Simulation summary

According to optB88-vdW//rev-vdW-DF2, atomic Si adlayer on Mo(321) (A = 1.11 nm²) has a mean formation energy per adsorbate (0.9 per nm², against SiH4(g) and H2(g)) of -1.64 eV, a mean formation energy per adsorbate (2.7 per nm², against SiH4(g) and H2(g)) of -1.63 eV, a mean formation energy per adsorbate (5.4 per nm², against SiH4(g) and H2(g)) of -1.54 eV, a mean formation energy per adsorbate (6.3 per nm², against SiH4(g) and H2(g)) of -1.40 eV, a mean formation energy per adsorbate (8.1 per nm², against SiH4(g) and H2(g)) of -1.24 eV and a mean formation energy per adsorbate (10.8 per nm², against SiH4(g) and H2(g)) of -1.07 eV. According to optB88-vdW//rev-vdW-DF2, a layer of adsorbed CH$_3$O on aluminum-terminated Al$_3$Ti (110) (A = 1.4 nm²) (remark: not checked against measurements; the surface itself rearranges; may be far too high, as forms that rebuild the surface were set aside) has a mean formation energy per adsorbate (12.9 per nm², against CH4(g), H2O(g) and H2(g)) of -0.07 eV. At the optB88-vdW//rev-vdW-DF2 level, an adlayer of atomic N on Sc/Si-terminated ScSi(010) (axes c < a < b) (1.16 nm² cell) (remark: not checked against measurements; lies above a mixture of thinner and denser layers in rev-vdW-DF2) shows a mean formation energy per adsorbate (3.4 per nm², against N2(g)) of -1.25 eV and a mean formation energy per adsorbate (5.2 per nm², against N2(g)) of -1.22 eV. According to RPBE//rev-vdW-DF2, layer of N adatoms on the Si-terminated (111) surface of CoSi$_2$ (A = 1.12 nm²) (remark: not checked against measurements; the surface itself rearranges; may be far too high, as forms that rebuild the surface were set aside) has a mean formation energy per adsorbate (13.5 per nm², against N2(g)) of 0.15 eV. At the RPBE//rev-vdW-DF2 level, an adlayer of CH3O on Si-terminated ZrSi2(021) (axes c < a < b) (0.92 nm² cell) (remark: not checked against measurements; the surface itself rearranges) shows a mean formation energy per adsorbate (6.6 per nm², against CH4(g), H2O(g) and H2(g)) of 0.70 eV, a mean formation energy per adsorbate (7.6 per nm², against CH4(g), H2O(g) and H2(g)) of 0.78 eV, a mean formation energy per adsorbate (8.7 per nm², against CH4(g), H2O(g) and H2(g)) of 0.89 eV, a mean formation energy per adsorbate (9.8 per nm², against CH4(g), H2O(g) and H2(g)) of 0.98 eV and a mean formation energy per adsorbate (10.9 per nm², against CH4(g), H2O(g) and H2(g)) of 1.17 eV. At the rev-vdW-DF2 level, an adlayer of MoCp on Si-terminated hexagonal MoSi2(10-11) (1.78 nm² cell) (remark: not checked against measurements) shows a mean formation energy per adsorbate (0.6 per nm², against Mo(s), CH4(g) and H2(g)) of 4.26 eV, a mean formation energy per adsorbate (1.1 per nm², against Mo(s), CH4(g) and H2(g)) of 4.31 eV and a mean formation energy per adsorbate (1.7 per nm², against Mo(s), CH4(g) and H2(g)) of 4.34 eV. At the RPBE//rev-vdW-DF2 level, an adlayer of atomic N on Al-terminated NiAl(100) (1.0 nm² cell) (remark: not checked against measurements) shows a mean formation energy per adsorbate (1.0 per nm², against N2(g)) of -1.04 eV and a mean formation energy per adsorbate (4.0 per nm², against N2(g)) of -1.07 eV. According to RPBE//rev-vdW-DF2, an adlayer of Me-amd on Si-terminated MnP-type RhSi(011) (axes b < a < c) (1.58 nm² cell, Me-amd: N,N'-dimethylacetamidinate) (remark: not checked against measurements; a forced packing, past saturation) has a mean formation energy per adsorbate (5.1 per nm², against CH4(g), NH3(g) and H2(g)) of 6.67 eV. At the optB88-vdW//rev-vdW-DF2 level, a layer of adsorbed OH on silicon-terminated TaSi$_2$ (10-12) (A = 1.53 nm²) (remark: not checked against measurements; the surface itself rearranges) shows a mean formation energy per adsorbate (3.9 per nm², against H2O(g) and H2(g)) of -1.17 eV, a mean formation energy per adsorbate (5.9 per nm², against H2O(g) and H2(g)) of -1.18 eV, a mean formation energy per adsorbate (7.9 per nm², against H2O(g) and H2(g)) of -1.15 eV, a mean formation energy per adsorbate (9.8 per nm², against H2O(g) and H2(g)) of -1.12 eV and a mean formation energy per adsorbate (11.8 per nm², against H2O(g) and H2(g)) of -1.12 eV. According to rev-vdW-DF2, CN/Co(0001) (A = 0.85 nm²) (remark: not checked against measurements; at best metastable in rev-vdW-DF2) has a mean formation energy per adsorbate (10.6 per nm², against CH4(g), NH3(g) and H2(g)) of 2.77 eV and a mean formation energy per adsorbate (11.8 per nm², against CH4(g), NH3(g) and H2(g)) of 2.95 eV. At the r²SCAN+rVV10//rev-vdW-DF2 level, adsorbed CH$_3$C on the Hf/N-terminated (100) surface of HfN (A = 1.03 nm²) (remark: not checked against measurements; the program warned about an electronic state) shows a mean formation energy per adsorbate (6.8 per nm², against CH4(g) and H2(g)) of 2.85 eV, a mean formation energy per adsorbate (7.8 per nm², against CH4(g) and H2(g)) of 2.93 eV, a mean formation energy per adsorbate (8.8 per nm², against CH4(g) and H2(g)) of 3.01 eV and a mean formation energy per adsorbate (9.7 per nm², against CH4(g) and H2(g)) of 3.16 eV. According to rev-vdW-DF2, atomic oxygen on Al-terminated gamma-TiAl(110) (A = 1.37 nm²) (remark: not checked against measurements; the surface itself rearranges; lies above a mixture of thinner and denser layers in rev-vdW-DF2) has a mean formation energy per adsorbate (6.6 per nm², against O2(g)) of -4.50 eV, a mean formation energy per adsorbate (8.8 per nm², against O2(g)) of -4.54 eV, a mean formation energy per adsorbate (11.0 per nm², against O2(g)) of -4.57 eV, a mean formation energy per adsorbate (13.1 per nm², against O2(g)) of -4.60 eV, a mean formation energy per adsorbate (15.3 per nm², against O2(g)) of -4.60 eV and a mean formation energy per adsorbate (17.5 per nm², against O2(g)) of -4.62 eV.